HSE gives rock-salt ZrC (space group Fm-3m) a density of states within about 0.4 eV of the Fermi energy of 0.107 states/eV per atom.

LDA gives a V_Mo^0 center in tetragonal Al4 Cu1 Mo1 (space group I4/mmm) (calculated in a cell of 24 atoms) a density of states within about 0.4 eV of the Fermi energy of 0.350 states/eV per atom.

GGA-PBEsol predicts that a Fe_Ge center in A15 Cr3Ge (substitution level 1/8) has a density of states within about 0.4 eV of the Fermi energy of 0.808 states/eV per atom, an electron spin polarization in an energy window around EF of -3.14 %, a total spin moment ms of the cell of 2.087 Bohr magnetons and a maximum local spin moment of 1.490 Bohr magnetons.

optB86b-vdW predicts that Ba2Mg3Ag (space group R-3m) has a density of states within about 0.4 eV of the Fermi energy of 0.867 states/eV per atom.

SCAN gives a V_Al^0 center (next to 10 Al) in triclinic Al11 Fe1 La1 (space group P-1) (calculated in a cell of 26 atoms) a density of states within about 0.4 eV of the Fermi energy of 0.422 states/eV per atom.

r²SCAN predicts that an I_Se center (site 2 of 2) in rhombohedral Pt3 Se4 (space group R-3m) (substitution level 1/16) has a density of states within about 0.4 eV of the Fermi energy of 0.310 states/eV per atom.

r²SCAN predicts that a Pt_Ir center in cubic Al1 Cu1 Ir1 Ti1 (space group F-43m) (substitution level 1/8) has a density of states within about 0.4 eV of the Fermi energy of 0.598 states/eV per atom.

GGA-PBEsol predicts that a Ge_As center (next to 1 Al and 3 Ga) in trigonal Al1 As3 Ga5 N3 (space group P31m) (substitution level 1/9) has a density of states within about 0.4 eV of the Fermi energy of 0.168 states/eV per atom.